Compound  Space group  Case  Theory  Remark  Result  expt.
KIrS2  R3m, No. 160  -  HSE06  without LO-TO splitting  highest zone-center phonon 350 cm⁻¹  -
CdPbSe2  P4/mmm, No. 123  -  r2SCAN  -  volume 26.3 Å³ per atom  -
Ca3S2Se  Immm, No. 71  -  LDA  -  formation energy -2.27 eV per atom  -
NiAs-type barium monoxide  P63/mmc, No. 194  +1% (10-10) biaxial strain  HSE06  -  theoretical band gap 3.77 eV  unstrained BaO (rocksalt, Fm-3m): band gap = 4.0 eV
Cs2AgAs  Cmcm  -  PET-OMAD-S (machine-learned potential)  without LO-TO splitting  highest zone-center phonon 217 cm⁻¹  -
BeCd3Te2Se2  Cmm2, No. 35  -  WC  doubtful: it includes the strain energy of another functional's geometry  energy of mixing from BeCd3Se4 and BeCd3Te4 in the P-43m structure 19.04 meV/atom  -
SnTiSe2Te2  P3m1  -  rVV10  without LO-TO splitting  highest zone-center phonon 247 cm⁻¹  -
Sn2PbSi  I-42d, No. 122  -2% [110] uniaxial strain  r2SCAN  -  lowest optical phonon at the zone centre (negative if imaginary) 33.69 cm⁻¹  -
PbMgSe2  R3m  -  rVV10  -  hole mass (harmonic mean over directions) 0.886 m_e; shear modulus (Hill average) 11.19 GPa; Young's modulus (Hill average) 30.47 GPa; elastic constant C11 54.93 GPa; elastic constant C12 29.55 GPa  -
MgScAlHfN4  P2/m, No. 10  -  SCAN  -  electron effective mass 0.34 electron masses  -
PbSi5  C2/m, No. 12  -  PBEsol  -  shear modulus (Hill average) 44.01 GPa; Young's modulus (Hill average) 110.4 GPa; Poisson's ratio (Hill average) 0.254; longitudinal speed of sound in a polycrystal 5.614 km/s; transverse speed of sound in a polycrystal 3.223 km/s; elastic Debye temperature 376.4 K  -
B3GaAlSb5  R3m, No. 160  -  HSE06  -  theoretical smallest direct gap 0.439 eV  -
CaTiPt2Ge  I-4m2  -  HSE06  -  formation energy -0.90 eV per atom  -
MgPtPd2  P4/mmm, No. 123  +2% (001) biaxial strain, out-of-plane dimension fixed  HSE06  without LO-TO splitting  highest zone-center phonon 237 cm⁻¹  -
Hf2TaIrO8  Cmm2, No. 35  -  PBEsol  -  theoretical smallest direct gap 0.819 eV  -
LiSn2Br5  P-1, No. 2  constrained to the LiSn2Cl5 lattice  PBEsol  -  lowest optical phonon at the zone centre (negative if imaginary) 35.12 cm⁻¹  -
Li2NbAsO6  R-3, No. 148  -  PBEsol  -  formation energy -2.09 eV per atom  -
WRuNi2  I-4m2, No. 119  -  HSE06  -  formation energy 0.03 eV per atom  -
BeZn2S3  Imm2, No. 44  -  HISS+SOC  -  theoretical smallest direct gap 4.709 eV  -
InSc3Ag2  P4/mmm, No. 123  -  optB88-vdW  -  density of states within about 0.4 eV of the Fermi level 0.981 states/eV per atom  -
Hf2PdAl3  R-3m, No. 166  -  MACE-MPA-0 (machine-learned potential)  without LO-TO splitting  highest zone-center phonon 406 cm⁻¹  -
rock salt strontium sulphide  Fm-3m, No. 225  +1.6% [111] uniaxial strain  HSE06  -  theoretical band gap 3.46 eV  unstrained SrS (rock salt, Fm-3m): band gap = 4.3 eV (indirect)
Gd3ScO  Pm-3m, No. 221  +2.4% (001) biaxial strain  HSE06  not the ground state  magnetic moment 4.95 μB per atom  -
Ba2CdCaSe4  P2/m  on the lattice of Ba2SrCaSe4  r²SCAN+D3(BJ)  -  theoretical band gap 1.67 eV  -
strontium hexafluorogermanate (SrGeF6)  Fm-3m, No. 225  +2.4% (111) biaxial strain  HSE06  -  volume 18.9 Å³ per atom  -
MnAlTe  F-43m, No. 216  -  r2SCAN  not the ground state  lowest optical phonon at the zone centre (negative if imaginary) -71.18 cm⁻¹  -
Ag2SiS3  Cc, No. 9  -  AM05  -  electron effective mass 0.21 electron masses  -
KRbAg2O4  Amm2, No. 38  external pressure of 2.5 GPa  r²SCAN0  -  theoretical band gap 3.49 eV  -
zinc aluminum telluride (ZnAl2Te4)  P-42m, No. 111  -  r2SCAN  -  mean lattice thermal conductivity at 300 K 7.821 W/(m K); lattice thermal conductivity across the c axis at 300 K 8.605 W/(m K); lattice thermal conductivity along the c axis at 300 K 6.252 W/(m K); mean lattice thermal conductivity at 300 K with a single isotope of each element 8.154 W/(m K)  -
MgHg5ZnTe7  R3m  -  MACE-MPA-0 (machine-learned potential)  without LO-TO splitting  highest zone-center phonon 237 cm⁻¹  -
MgCd3S3Te  Pmn21, No. 31  -  r2SCAN  -  lowest optical phonon at the zone centre (negative if imaginary) 35.78 cm⁻¹  -
Ge5Si3  Pm, No. 6  +3.6% (001) biaxial strain, out-of-plane dimension fixed  Tersoff (force field)  -  energy relative to the unstrained cell 33.30 meV/atom; mean in-plane stress, positive in tension 6.338 GPa  -